First-principles data

1. (010)-oriented TiPdSi surface (Pnma, orthorhombic), 5.6 Å thick film: r²SCAN vacuum work function 4.49 eV
2. TaNb$_3$VN$_5$ (P3m1, trigonal), neutral niobium vacancy (site 1 of 3), 40 atoms/cell: PBEsol N(E) within ~0.4 eV of E$_F$ 0.252 states/eV per atom
3. ZrAgAl (P31m), neutral Zr-on-Al antisite, 27-atom cell: r²SCAN mean outward relaxation of the nearest neighbours around the defect 0.051 Å, largest displacement of a host atom 0.167 Å
4. Cd2In2O5 (R3m): r²SCAN length of lattice vector a 3.543 Å, c-axis length 36.46 Å
5. In2Sb4S8ClF (Cm): r2SCAN+D3(BJ) CBM effective mass 0.35 m_e
6. (10$\bar{1}$0)-oriented PtCu$_4$Ga surface (P$\bar{3}$m1, trigonal), 14.4 Å thick film: r²SCAN specific surface energy 1.05 J/m²
7. BiSb$_2$Te$_4$ (R$\bar{3}$m, rhombohedral), nanosheet, 1-layer slab: r2SCAN+D3(BJ) vacuum work function 4.27 eV
8. (11$\bar{2}$0)-oriented Ca$_2$AsI surface (R$\bar{3}$m, rhombohedral), 8.7 Å thick film: r²SCAN EA 2.20 eV
9. ZnGaNO (Pca2$_1$, orthorhombic), selenium on the nitrogen site, 1 out of 8: HSE06 computed widest band gap in the vicinity of the Fermi level 2.237 eV, computed highest occupied to lowest unoccupied eigenvalue gap 0.000 eV
10. (100)-oriented Ag$_5$Cu$_4$ surface (Fmm2, orthorhombic), 7.8 Å thick film: r²SCAN vacuum work function 4.29 eV
11. V$_2$Mo, (110)-cut slab, ~11 Å thick, outermost V replaced by Nb: PBEsol N(E) within ~0.2 eV of E$_F$ 0.839 states/eV per atom
12. ordered Sr$_{0.5}$Ca$_{1.5}$RuGa (Cm, monoclinic): r2SCAN+D3(BJ)-ATM (remark: doubtful: it includes the strain energy of another functional's geometry) enthalpy of formation -0.22 eV atom⁻¹
13. (100)-oriented Ni$_6$SnTeSe surface (I4mm, tetragonal), 3.7 Å thick film: HSE06 vacuum work function 4.52 eV
14. InBr2 (Pnna), Pb substituting for In (4-fold site), 1 in 16: r2SCAN+SOC (remark: doubtful: it includes the strain energy of another functional's geometry) substitution energy 1.61 eV
15. (001)-oriented V$_6$W$_5$Mo surface (Immm, orthorhombic), 19.3 Å thick film: HSE06 N(E) within ~0.2 eV of E$_F$ 0.703 states/eV per atom
16. Ba$_4$Zn$_2$In (R$\bar{3}$m, rhombohedral): PBEsol wavenumber of the lowest-lying optical phonon at the Brillouin zone centre (negative if imaginary) 43.16 cm^-1
17. AuCuSi (F$\bar{4}$3m, cubic): SevenNet-0 (machine-learned potential) VRH shear modulus G 10.56 GPa, Young's modulus (Voigt–Reuss–Hill average) 30.66 GPa, elastic tensor component C$_{11}$ 108.5 GPa, elastic tensor component C$_{12}$ 102.8 GPa, elastic tensor component C$_{44}$ 23.31 GPa, Poisson's ratio (Voigt–Reuss–Hill average) 0.451
18. Ba4Ru3O10 (Cmce), Cl substituting for O (site 1 of 4), 1 in 20: r2SCAN+D3(BJ) (remark: doubtful: it includes the strain energy of another functional's geometry) substitution energy 1.78 eV
19. Cu2HgSnTe4 (I-42m), Bi substituting for Sn, 1 in 4: PBEsol (remark: doubtful) net μ$_{spin}$ per cell 0.131 Bohr magnetons, maximum site-projected spin moment 0.007 Bohr magnetons
20. NbWGe4 (C2/m): MACE-MPA-0 (machine-learned potential) (remark: without LO-TO splitting) top zone-centre optical mode 230 cm^-1
21. (110)-oriented Nb$_8$Rh surface (I4/mmm, tetragonal), 6.8 Å thick film: r2SCAN+rVV10 vacuum work function 4.71 eV
22. TaRh$_6$Pt$_5$ (Cmmm, orthorhombic), neutral platinum vacancy (site 2 of 3), 36 atoms/cell: HSE06 N(E) within ~0.4 eV of E$_F$ 0.751 states/eV per atom
23. LaNi$_4$Zn$_2$ (I4/mmm, tetragonal): vdW-DF2 (remark: doubtful: it includes the strain energy of another functional's geometry) enthalpy of formation -0.22 eV atom⁻¹
24. ordered Hf$_{0.75}$Zr$_{0.25}$O$_2$ (I$\bar{4}$2m, tetragonal), bismuth on the zirconium site, 1 out of 5: PBEsol substitution energy 8.12 eV